Calculated properties

We ran ωB97M-V/C-PCM//B3LYP-D4 on the aqueous cleavage of the Sn-O bond of Sn(OH)3-OZn(OH)(H2O)2 (a cluster model of an oxide of In, Ga, Zn or Sn, such as IGZO or ITO) by H2O2 (keeping its O-O bond) (3 further explicit waters, etchant at 1 mol/L, a path on which the metal first binds the new group) (remark: this method missed its lab check; includes the metal's uptake of water; the metal may hold too few waters; forms with a further bridge, which can be much lower, were left out) and found that its complexation free energy at 25 °C (reactant complex minus separated reactants) is -113.9 kJ/mol, its G(TS1) − G(separated reactants) for Sn–O formation at 25 °C is -77.2 kJ/mol, its Gibbs energy change at 25 °C from the separated reactants to the first intermediate (bond uncleaved, metal bearing a new group other than water) is -103.5 kJ/mol, its ΔG(separated reactants → TS2) at 25 °C with 2 H transfers in TS2 is -81.4 kJ/mol, its relative free energy of the bond-intact second intermediate bearing a new non-aqua ligand on the metal (25 °C, sum of isolated reactants set to zero) is -114.6 kJ/mol and its ΔG(separated reactants → Sn-O cleavage TS3) at 25 °C is -66.0 kJ/mol.

When a Ga_Zr-Sc_Zr pair in monoclinic zirconia (charge -1, spin 1/2, about C1 symmetry, nucleus: Sc with 7 O at 2.06 to 2.29 Å, part of the defect, 2.29 Å from the atom with the most spin) is calculated with HSE06 (remark: this charge is never the stable one), the spin density integrated over the atom's Voronoi cell is -0.008 electrons, the atomic s spin population ρs (PAW sphere) is -0.001 electrons, the spin-up minus spin-down p occupation in the atom's PAW sphere is -0.002 electrons and the atomic d spin population ρd (PAW sphere) is -0.007 electrons.

We ran transition-state theory on rev-vdW-DF2//r²SCAN+rVV10 on the etch step *ReF4 + *F → ReF5(g) (the Re is an adatom, and takes F from the terrace) on Re(0001) with 8.6 F/nm² on the terrace (1.05 nm² cell) (remark: not checked against measurements; the products lie above the transition state; the reference surface relaxed to a lower form; the surface rearranged as it relaxed) and found that its log10 k for crossing the barrier at 25 °C (k in s⁻¹) is 2.8, its log10 k for crossing the barrier at 250 °C (k in s⁻¹) is 6.8 and its log10 k for crossing the barrier at 600 °C (k in s⁻¹) is 8.9.

We ran r²SCAN ΔSCF on r²SCAN+rVV10 geometries on a surface Al atom (bonded to 3 O, and to C and Zn of the adsorbate; level with the adsorbate-free surface's top heavy atom) beside intact adsorbed ZnEt2 on clean amorphous Al2O3 surface (coverage 0.90 per nm²) (remark: its lab check passed, but had no case like this; one small patch, and a learned potential made the glass; its calibration, in a metal, may not carry over; at best metastable, as a reacted form is lower; a bond of the surface opens) and found that its binding energy Eb of the aluminum 2p3/2 level with respect to the vacuum level of the surface without adsorbates (calibrated to one measured line) is 78.76 eV.